DFT results

HSE06 gives NaMgSb (P4/nmm) a computed smallest direct gap of 1.734 eV.
PBEsol predicts that rhombohedral ordered In0.5Al0.5N (R3m) has a computed smallest direct gap of 0.809 eV. Measurements on In0.5Al0.5N (alloy, wurtzite, P63mc) find an optical gap of 2.56 eV (film, sputtered on sapphire, degenerate n-type 10^20-10^21 cm-3, Burstein-Moss shifted).
evGW0@r2SCAN gives chalcopyrite zinc silicon arsenide (I-42d) a computed smallest direct gap of 1.685 eV. When it is measured, the smallest direct gap is 2.12 eV (chalcopyrite, 300 K, A transition, pseudodirect material).
HSE06 predicts that AuBiF4 (I41/amd) has a computed smallest direct gap of 3.607 eV and a hole mass (harmonic mean over directions) of 6.184 m_e.
RS-DDH gives orthorhombic ordered Sc0.25In0.5Al0.25N (Cmmm) (at a pressure of 6 GPa) a computed smallest direct gap of 2.219 eV.
TASK gives MgTl2SiSe4 (I-42m) (+2% biaxial strain in the (001) plane) a computed smallest direct gap of 1.847 eV.
r2SCAN gives Pb2Sb2O4BrCl (Amm2) (-0.8% uniaxial strain along [001]) a computed smallest direct gap of 2.333 eV.
DD-PBE0 predicts that Cs4Br2IClF4 (Amm2) has a computed smallest direct gap of 5.544 eV.
PBEsol gives InAlPAs (R3m) (+2% biaxial strain in the (0001) plane) a computed smallest direct gap of 0.943 eV.
GW (G₀W₀@PBE) predicts that trigonal Li2HfN2 (P-3m1) has a computed smallest direct gap of 3.700 eV.
HSE12 gives rhombohedral ordered In0.4Ga0.2Al0.4Sb (R3m) (at a pressure of 1 GPa) a computed smallest direct gap of 0.890 eV.
HSE06 predicts that Cd4SSe2Te (R3m) has a computed smallest direct gap of 0.825 eV and a hole mass (harmonic mean over directions) of 0.309 m_e.
HSE06 predicts that K2S (P42/mnm) has a computed smallest direct gap of 2.401 eV.
HISS+SOC predicts that tetragonal ordered Cs0.5Rb0.5MgBi (P4mm) has a computed smallest direct gap of 0.567 eV and a hole mass (harmonic mean over directions) of 0.294 m_e.
PBEsol+D3(BJ)-ATM predicts that tetragonal ordered Rb0.5K0.5AgSe (P4mm) has a computed smallest direct gap of 0.470 eV.
PBEsol0 predicts that trigonal Zn3S2Te (P3m1) (-1.5% equibiaxial strain in (0001)) has a computed smallest direct gap of 1.783 eV.
r2SCAN+rVV10 gives monoclinic ordered Hf0.5Zr0.25Ti0.25Se2 (C2/m) a computed smallest direct gap of 0.324 eV.
GLLB-SC predicts that ScAlN2 (Cm) (on the lattice of GaAlN2) has a computed smallest direct gap of 6.000 eV.
r2SCAN predicts that tetragonal MgIn2GeN4 (I-42m) has a computed smallest direct gap of 1.241 eV.
r2SCAN predicts that rhombohedral sodium gallate (R-3m) (+2% equibiaxial strain in (0001)) has a computed smallest direct gap of 3.929 eV.
HSE06 predicts that orthorhombic ordered Ga0.5Al0.5BSb2 (Amm2) has a computed smallest direct gap of 0.527 eV.
DD-r2SCANH predicts that trigonal yttrium orthoaluminate (P3m1) (-3% equibiaxial strain in (0001)) has a computed smallest direct gap of 6.459 eV.
DD-PBE0 gives Sn2F3I (Cmcm) a computed smallest direct gap of 3.944 eV.
GW (G₀W₀@r2SCAN) gives monoclinic ordered As2Se1.5Te1.5 (Cm) (-3% equibiaxial strain in (100)) a computed smallest direct gap of 0.791 eV.